Calculated properties

Q: What does PBEsol on r²SCAN+rVV10 geometries give for TiO2 (anatase, 8 f.u.) with Y on 1 of the Ti sites and 1 Li in interstitial positions (most stable configuration found, fully relaxed cell, P1 symmetry, ideal anatase axes with a ≤ b) (remark: not checked against measurements; functionals give different space groups)?
A: The mean Z*aa(Y) is 3.84 e, the mean Born effective charge Z*bb of Y is 4.03 e, the average dynamical effective charge of yttrium in the c direction is 4.31 e, the mean Z*aa(Ti) is 6.22 e, the mean Born effective charge Z*bb of Ti is 6.17 e and the average dynamical effective charge of titanium in the c direction is 5.35 e.

Task: estimate the PBEsol result for a single Rh adatom at an A-type step on Rh(111) with Ni in every other edge site (remark: the same calculation in r2SCAN+rVV10 missed its lab check on barriers; the added element's arrangement is assumed).
Answer: energy barrier for adatom hops across the upper terrace 0.183 eV, Ea for hopping along the step foot 0.894 eV, step-descent barrier by hopping, from the upper step edge 0.718 eV, Ehrlich–Schwöbel barrier via hopping (saddle-point energy at the step minus that on the terrace) 0.574 eV, step-down diffusion barrier via atomic exchange, relative to the upper-edge site 0.238 eV and EES (exchange), descent saddle relative to terrace saddle 0.093 eV

Task: estimate the HSE06 (partly with r²SCAN force constants) + T-matrix and Boltzmann transport result for interstitial H in ZB gallium arsenide (defect charge -1, concentration 1e20 cm⁻³, carrier-phonon scattering not included) (remark: the same calculation in r2SCAN missed its lab check on dopants that give free carriers; the defect's scattering is probably a little low; from a small supercell, whose images affect the defect strongly).
Answer: κL (300 K, massless defect, IFC perturbation only) 25.6 W/(m K)

Task: estimate the HSE06 on r²SCAN geometries result for an O atom (bonded to 2 Ga and 1 Zn; 3.30 Å from the defect) at interstitial H (charge -1; as a hydroxyl; nearest metals In at 2.6 Å, Zn at 2.6 Å, Ga at 3.0 Å, Ga at 3.0 Å and Ga at 3.1 Å) in low-density a-InGaZnO4 (ρ = 5.24 g/cm³) (remark: such values missed their lab check; a learned potential made the glass; metals trap two of the electrons, and in HSE06 such forms are almost never as stable as charge +1; the sign means little, as η is near 1).
Answer: ¹⁷O C_Q 4.12 MHz

Q: What does ωB97M-V//r²SCAN+rVV10 give for the reaction N-SiH(NMe2)2* + H → N-SiH(NMe2)(NMeCH2)* + H2 (hydrogen abstraction by a radical; following N-H* + SiH(NMe2)3 → N-SiH(NMe2)2* + HNMe2; the grafted Si is bonded to one NH of the surface) on β-Si3N4(0001) with 6.0 NH2 and 6.0 NH per nm² (1.50 nm² cell) (remark: not checked against measurements)?
A: The transition-state energy relative to the adsorbed state is 0.05 eV, the apparent barrier referenced to separated reactants is 0.21 eV, the energy barrier of the reverse surface reaction, from adsorbed products is 0.72 eV and the energetic span of the reaction path, desorption included (largest rise from any state to a later one) is 0.21 eV.

Task: estimate the r2SCAN result for Ge diffusion along the Σ5 (210)[001] symmetric tilt grain boundary in fcc Cu (remark: this method missed its lab check).
Answer: segregation energy referenced to the solute's lowest-energy site in bulk Cu (negative values favor segregation) -0.42 eV

Task: estimate the ωB97X-D3(BJ) result for gaseous CF2Br⁺ (singlet, cation of: bromodifluoromethyl radical).
Answer: C Hirshfeld charge 0.36 e, per-atom F Hirshfeld charge 0.11 e and Br Hirshfeld charge 0.42 e

Task: estimate the ωB97M-V//ωB97X-D3(BJ) result for the electron-induced ion-pair dissociation of gaseous NbF5(NH3) into NH3⁺ and NbF5⁻ (remark: not checked against measurements).
Answer: minimum energy thermochemically required for the reaction at 0 K 9.35 eV

Task: estimate the r²SCAN+rVV10 with HSE06 band edges result for Nb on W's site in 2H-WS2 [P63/mmc] (in the growth that favours it most, with chemical potentials relative to the elements of -3.17 eV for Nb and -2.24 eV for W) (remark: not checked against measurements).
Answer: energy of formation for net charge -1 with the electron chemical potential at the VBM 0.20 eV and midgap formation energy -0.59 eV

Q: What does ωB97X-D3(BJ) give for gaseous CoEt(CO)3 (name: tricarbonyl(ethyl)cobalt)?
A: The ZPVE is 2.473 eV.

Q: What does r²SCAN+rVV10 give for the reaction Si-N + H2 → Si-H + H-N of one molecule with one Si-N bond in a-SiOCN containing 11 at.% H (Si40O40N18C10H14 cell) (at one 1.73 Å bond picked as typical, with the attacked Si bonded to 2 O, 1 N and 1 C, and the leaving N to 3 Si at angles of 116° and 118° to the bond, in the product) (remark: the glass is a bond-switching model; the attacked bond doesn't fully break)?
A: The distance between the attacked Si and the leaving N is 2.09 Å, the separation between the Si under attack and the incoming molecule's attacking H is 1.50 Å, the internuclear distance r between the attacking and transferred H atoms of the molecule is 3.20 Å and the distance between the leaving N and the transferred H is 1.03 Å.

Q: What does PBEsol ΔSCF on r²SCAN+rVV10 geometries give for an N atom (bonded to 2 C and Sn; one of 3 alike) of gaseous tris(dimethylamido)(methyl)tin (SnMe(NMe2)3) (free gas-phase molecule)?
A: The N 1s binding energy (referenced to the vacuum level, calibrated to one measured line) is 403.41 eV and the N 1s CLS relative to N coordinated to 3 H in an isolated NH3 molecule is -2.11 eV.

Q: What does HSE06 give for Ag on Si's site in α-quartz SiO2 [P3221] (charge 0, spin 1/2, about C2 symmetry, nucleus: Si with 4 O at 1.61 to 1.65 Å, 1.65 Å from the atom with the most spin, mean of 2 alike) (remark: HSE06, which gave the structure, may spread the hole too far; the isotropic part lacks core polarization)?
A: The ²⁹Si isotropic hyperfine coupling constant is 19.8 MHz and the b(²⁹Si) (A∥ = a + 2b) is -1.62 MHz.

Q: What does RPBE-D3//r²SCAN+rVV10 give for SF6 adsorbed on a bare MgO(100) slab (non-dissociative adsorption, θ = 0.71 nm⁻²) (remark: not checked against measurements)?
A: The E_ads (negative for stable adsorption) is -0.21 eV.

Task: estimate the CCSD(T)//ωB97X-D3(BJ) result for electron-impact ion-pair formation from gas-phase LaOCl giving LaCl⁺ and O⁻ (remark: not checked against measurements).
Answer: minimum energy thermochemically required for the reaction at 0 K 12.06 eV

Q: What does r²SCAN+rVV10 give for the band of the Si-Cl stretch of Cl bonded to Si (mixed with the motion of the slab's own bonds; one mode per cell) at the reacting site after the step SiMe3Cl → SiMe3* + Cl* on bare Si(100), with buckled dimers (p(2×2)) (1.2 nm² cell) (remark: the product may have lower forms)?
A: The average length of the stretching bonds is 2.089 Å and the Cartesian spring constant between the bonded atoms along the internuclear axis is 12.7 eV/Å².

Task: estimate the PBEsol result for the Al vacancy on Al-terminated CsCl-type RhAl(210) (ideal cut, lowest-energy termination) (remark: not checked against measurements).
Answer: E_f,eff (300 °C, stoichiometric bulk reference) 0.46 eV

Q: What does transition-state theory on rev-vdW-DF2//r²SCAN+rVV10 give for the reaction O-H* + SiH3Cl → O-SiH3* + HCl on amorphous Si2N2O with 1.7 NH2, 3.4 OH and 3.4 NH per nm² (1.18 nm² cell, gas at 10 Pa) (remark: this method missed its lab check on sticking probabilities; its edge-sharing tetrahedra may be unusually reactive; one patch of a glass that a learned potential made; the slab has a lower form; with estimated vibrations)?
A: The log10(net TOF / s⁻¹) at 150 °C, without competing reactions is -3.9, the log10(net TOF / s⁻¹) at 250 °C, without competing reactions is -3.1, the log10(net TOF / s⁻¹) at 350 °C, without competing reactions is -2.5 and the log10(net TOF / s⁻¹) at 450 °C, without competing reactions is -2.1.

Q: What does B2GP-PLYP-D3(BJ)//ωB97X-D3(BJ) give for the gas-phase dissociative ionization e⁻ + Mg(NH2)(OtBu) → Mg(NH2)⁺ + OtBu + 2 e⁻ (remark: not checked against measurements)?
A: The minimum energy thermochemically required for the reaction at 0 K is 11.36 eV.

Task: estimate the r²SCAN+rVV10//rev-vdW-DF2 result for the reaction CCHCHCHCH(C)O* → CCHCCHCH(C)O* + H* on Ru(10-15) (remark: not checked against measurements).
Answer: ΔE of reaction with adsorbates at infinite separation 0.38 eV

Q: What does HSE06 on r²SCAN+rVV10 geometries give for antipolar o-Hf0.5Zr0.5O2 (Pbca) with Ge substituted at 9.38% of the cation sites (zero external stress, random alloy modelled by one Zr15Hf14Ge3O64 SQS) (remark: not checked against measurements)?
A: The shift of the highest occupied level from its position in the polar Pca2_1 phase, using anion alignment is 0.19 eV and the ΔEC relative to the polar Pca21 phase (aligned at the anions) is -0.41 eV.

Q: What does ωB97M-V//PBE0-D3(BJ) in PySCF give for the gas-phase reaction PH2(OEt) → PH + EtOH (remark: not checked against measurements; the products need a change of spin)?
A: The enthalpy of activation at 298 K (one step) is 267.4 kJ mol⁻¹.

Q: What does r²SCAN+rVV10 give for the reaction O-H* + O-InMe2* → (O)2InMe* + CH4 (later ligand exchange; following O-H* + InMe3 → O-InMe2* + CH4; the grafted In is bonded to one O and one OH of the surface) on hydroxylated bixbyite In2O3(111), with 3.4 bridging OH per nm² (1.78 nm² cell)?
A: The In-O bond length of the newly formed bond in the product is 2.37 Å.

Q: What does ωB97X-D3(BJ) give for gaseous SiF(OH)2 (name: fluorodihydroxosilicon)?
A: The Si Hirshfeld charge is 0.45 e, the F Hirshfeld charge is -0.20 e, the Hirshfeld partial charge of each hydroxide ligand is -0.13 e, the Hirshfeld spin population on the Si atom is 0.73, the Hirshfeld spin population on the F atom is 0.07 and the sum of the O and H Hirshfeld spin populations in each hydroxo ligand is 0.11.

Task: estimate the r²SCAN+rVV10 on rescaled rev-vdW-DF2 geometries result for subsurface interstitial F under the Al-terminated γ-TiAl(110) surface (indices of the four-atom cell, 1.5 F atoms/nm², most stable site 2.15 to 5 Å deep) (remark: the same calculation in rev-vdW-DF2 missed its lab check on pure metals; the slab may have a lower magnetic state).
Answer: ΔE_abs(F) vs. HF(g) − ½ H2(g) (< 0 exothermic) 0.85 eV and relative energy (on-surface fluorine taken as zero) 2.46 eV

Q: What does r²SCAN ΔSCF on r²SCAN+rVV10 geometries give for a Cl atom (bonded to Al, and to Ti of the surface) of intact adsorbed AlMe2Cl on clean TiN(100) slab (0.86 nm⁻² coverage) (remark: not checked against measurements)?
A: The initial-state part of the Cl 2p3/2 shift (relative to Cl bonded to Al in gaseous AlMe2Cl, after adding the adsorbate-free surface's work function) is -0.43 eV.

Q: What does DD-RSH-CAM give for Ga at the Ge position in α-quartz germanium dioxide (remark: this method missed its lab check on levels)?
A: The luminescence band width at 300 K for capture of an electron by the defect with charge 0 is 0.83 eV.

Task: estimate the transition-state theory on r²SCAN+rVV10 result for the reaction OH* + phenol → OPh* + H2O on a-Al2O3 with a surface OH coverage of 7.2 per nm² (surface cell area 1.11 nm², p = 10 Pa) (remark: this method missed its lab check on sticking probabilities; includes a surface proton's move; one patch of a glass that a learned potential made; the slab has a lower form).
Answer: Arrhenius activation energy Ea with the adsorbed state as initial state, T = 250 °C 0.76 eV, log₁₀ of the Arrhenius prefactor for the surface reaction starting from the adsorbed state, in s⁻¹, at 250 °C 12.6 and base-10 logarithm of the unimolecular rate constant from the adsorbed state in s⁻¹ at 250 °C 5.2

Task: estimate the HSE06 on r²SCAN+rVV10 geometries result for Mg-Zr co-doped wurtzite GaN with 12.5% Mg and 12.5% Zr on the cation sites (cell relaxed to zero stress, single Ga36Mg6Zr6N48 SQS, lowest-energy polarization inversion path found with no imposed uniformity, 48 f.u.) (remark: not checked against measurements).
Answer: ferroelectric switching barrier 80.7 meV per formula unit

Task: estimate the RPBE at r²SCAN's lattice result for a H–H defect pair (H_i–H_i) in A-lanthanum oxide (charge +2, at a 4-fold site of O, C1 but nearly Cs symmetry, local vibrational mode: the 2nd highest of 6, shared by the defect's H and H).
Answer: harmonic frequency 3026 cm^-1

Task: estimate the r²SCAN+rVV10 result for (0001)-oriented wurtzite-type Ga0.67Sc0.33N between Mo-terminated MoN(0001) electrodes at zero bias (8 cation planes thick, ordered alloy with zigzag chains of the rarer cation, NiAs-type MoN strained to fit the film, single domain, planes counted from the interface that the polarization points away from) (remark: not checked against measurements; an interface reacted).
Answer: average Bader charge of the cations in cation plane 1 1.04 e, average Bader charge of the cations in cation plane 2 1.66 e, average Bader charge of the cations in cation plane 3 1.70 e, average Bader charge of the cations in cation plane 4 1.70 e, average Bader charge of the cations in cation plane 5 1.70 e and average Bader charge of the cations in cation plane 6 1.70 e

Q: What does r2SCAN give for Mn substituting for Al at the Σ5 (310)[001] symmetric tilt grain boundary in CsCl-type NiAl (substituting on the most open Al site, one solute atom per 0.78 nm²) (remark: not checked against measurements)?
A: The energy change on moving the solute from a substitutional site in bulk NiAl to the segregation site is -0.14 eV.